Computed values

- chlorinated monoclinic HfO2(-111), with 2.3 terminal Cl and 6.9 bridging Cl per nm², recoil ejection of O from the surface, kick 50° from the outward normal at a random open azimuth to the O atom, which has 3 O-Hf bonds to the surface and lies 2.20 Å below the highest atom, 1.31 nm² cell at 0 K: r2SCAN molecular dynamics (remark: not checked against measurements; may be off, as the trajectory didn't conserve energy well; it probably has to squeeze past another atom; from the kinematics of one elastic head-on hit from behind, so not a sputtering threshold) He ion energy required to give the threshold recoil in a head-on elastic collision 21.1 eV, Ne ion energy required to give the threshold recoil in a head-on elastic collision 13.7 eV, Ar ion energy required to give the threshold recoil in a head-on elastic collision 16.5 eV, Kr ion energy required to give the threshold recoil in a head-on elastic collision 25.1 eV, Xe ion energy required to give the threshold recoil in a head-on elastic collision 34.9 eV, minimum electron kinetic energy needed to reach the recoil threshold 90.4 keV
- I-modified H-Si(111) (originally one H on each top Si, 7.8 I/nm² in place of H), recoil ejection of I from the surface, kick along the outward normal to the I atom, which has 1 I-Si bond to the surface and is outermost, 1.15 nm² cell at 0 K: r2SCAN molecular dynamics (remark: this method missed its lab check on differences between elements' cohesive energies; from the kinematics of one elastic head-on hit from behind, so not a sputtering threshold) He ion energy required to give the threshold recoil in a head-on elastic collision 26.8 eV, Ne ion energy required to give the threshold recoil in a head-on elastic collision 6.72 eV, Ar ion energy required to give the threshold recoil in a head-on elastic collision 4.37 eV, Kr ion energy required to give the threshold recoil in a head-on elastic collision 3.32 eV, Xe ion energy required to give the threshold recoil in a head-on elastic collision 3.18 eV, minimum electron kinetic energy needed to reach the recoil threshold 159 keV
- pristine Mo(110) after an uptake of 4.8 Cl atoms nm⁻², recoil ejection of Mo from the surface, kick along the outward normal to the Mo atom, which has 10 Mo-Mo and 2 Mo-Cl bonds to the surface and lies 1.82 Å below the highest atom, 0.84 nm² cell at 0 K: r2SCAN molecular dynamics (remark: this method missed its lab check on differences between elements' cohesive energies; it probably has to squeeze past another atom; from the kinematics of one elastic head-on hit from behind, so not a sputtering threshold) He ion energy required to give the threshold recoil in a head-on elastic collision 63.3 eV, Ne ion energy required to give the threshold recoil in a head-on elastic collision 16.9 eV, Ar ion energy required to give the threshold recoil in a head-on elastic collision 11.7 eV, Kr ion energy required to give the threshold recoil in a head-on elastic collision 9.77 eV, Xe ion energy required to give the threshold recoil in a head-on elastic collision 9.97 eV, minimum electron kinetic energy needed to reach the recoil threshold 323 keV
- pristine Al(110) after an uptake of 1.1 F atoms nm⁻², recoil ejection of F from the surface, kick along the outward normal to the F atom, which has 1 F-Al bond to the surface and is outermost, 0.90 nm² cell at 0 K: r2SCAN molecular dynamics (remark: this method missed its lab check on differences between elements' cohesive energies; the fragment may still share charge with the slab where its flight was stopped; from the kinematics of one elastic head-on hit from behind, so not a sputtering threshold) He ion energy required to give the threshold recoil in a head-on elastic collision 11.4 eV, Ne ion energy required to give the threshold recoil in a head-on elastic collision 6.57 eV, Ar ion energy required to give the threshold recoil in a head-on elastic collision 7.52 eV, Kr ion energy required to give the threshold recoil in a head-on elastic collision 10.9 eV, Xe ion energy required to give the threshold recoil in a head-on elastic collision 14.9 eV, minimum electron kinetic energy needed to reach the recoil threshold 54.0 keV
- bare Rh(111) surface, recoil ejection of Rh from the surface, kick along the outward normal to the Rh atom, which has 9 Rh-Rh bonds to the surface and is outermost, 0.75 nm² cell at 0 K: r2SCAN molecular dynamics (remark: this method missed its lab check on differences between elements' cohesive energies; from the kinematics of one elastic head-on hit from behind, so not a sputtering threshold) He ion energy required to give the threshold recoil in a head-on elastic collision 49.8 eV, Ne ion energy required to give the threshold recoil in a head-on elastic collision 13.1 eV, Ar ion energy required to give the threshold recoil in a head-on elastic collision 8.91 eV, Kr ion energy required to give the threshold recoil in a head-on elastic collision 7.25 eV, Xe ion energy required to give the threshold recoil in a head-on elastic collision 7.28 eV, minimum electron kinetic energy needed to reach the recoil threshold 267 keV
- F-covered GaN(0001), θ = 0.75 per top Ga atom, recoil ejection of F from the surface, kick along the outward normal to the F atom, which has 1 F-Ga bond to the surface and is outermost, 1.05 nm² cell at 0 K: r2SCAN molecular dynamics (remark: not checked against measurements; from the kinematics of one elastic head-on hit from behind, so not a sputtering threshold) He ion energy required to give the threshold recoil in a head-on elastic collision 9.97 eV, Ne ion energy required to give the threshold recoil in a head-on elastic collision 5.74 eV, Ar ion energy required to give the threshold recoil in a head-on elastic collision 6.56 eV, Kr ion energy required to give the threshold recoil in a head-on elastic collision 9.51 eV, Xe ion energy required to give the threshold recoil in a head-on elastic collision 13.0 eV, minimum electron kinetic energy needed to reach the recoil threshold 47.4 keV
- pristine W(110) after an uptake of 10.6 O atoms nm⁻², recoil ejection of O from the surface, kick along the outward normal to the O atom, which has 3 O-W bonds to the surface and is outermost, 0.85 nm² cell at 0 K: r2SCAN molecular dynamics (remark: this method missed its lab check on differences between elements' cohesive energies; from the kinematics of one elastic head-on hit from behind, so not a sputtering threshold) He ion energy required to give the threshold recoil in a head-on elastic collision 11.4 eV, Ne ion energy required to give the threshold recoil in a head-on elastic collision 7.39 eV, Ar ion energy required to give the threshold recoil in a head-on elastic collision 8.93 eV, Kr ion energy required to give the threshold recoil in a head-on elastic collision 13.5 eV, Xe ion energy required to give the threshold recoil in a head-on elastic collision 18.8 eV, minimum electron kinetic energy needed to reach the recoil threshold 50.7 keV
- bare rutile TiO2(110), recoil ejection of O from the surface, kick along the outward normal to the O atom, which has 3 O-Ti bonds to the surface and lies 1.11 Å below the highest atom, 1.15 nm² cell at 0 K: r2SCAN molecular dynamics (remark: not checked against measurements; from the kinematics of one elastic head-on hit from behind, so not a sputtering threshold) He ion energy required to give the threshold recoil in a head-on elastic collision 16.5 eV, Ne ion energy required to give the threshold recoil in a head-on elastic collision 10.7 eV, Ar ion energy required to give the threshold recoil in a head-on elastic collision 13.0 eV, Kr ion energy required to give the threshold recoil in a head-on elastic collision 19.7 eV, Xe ion energy required to give the threshold recoil in a head-on elastic collision 27.3 eV, minimum electron kinetic energy needed to reach the recoil threshold 72.1 keV